Simulation summary

According to PBE0-D3(BJ) on r²SCAN+rVV10 geometries, the reaction Sn-O + H2O → Sn-OH + H-O of one molecule with one Sn-O bond in SnO2 glass (single typical site: bond length 2.22 Å, Sn under attack with 7 O neighbors, departing O with 3 Sn neighbors and angles to the bond of 113° and 139°) (remark: not checked against measurements; a learned potential made the glass; other bonds change too; the search is unsure in glasses with a metal) has a reactant complex energy with respect to the isolated molecule and the empty glass of 0.72 eV.
At the rev-vdW-DF2 on r²SCAN+rVV10 geometries level, the reaction Si-O + HCl → Si-Cl + H-O of one molecule with one Si-O bond in amorphous SiOCN with 11% H (modelled as Si40O40N18C10H14) (at one 1.63 Å bond picked for a low transition state and for a low product, with the attacked Si bonded to 4 O, and the leaving O to 2 Si at an angle of 144° to the bond) (remark: not checked against measurements; the glass is a bond-switching model) shows a reactant complex energy with respect to the isolated molecule and the empty glass of -0.54 eV.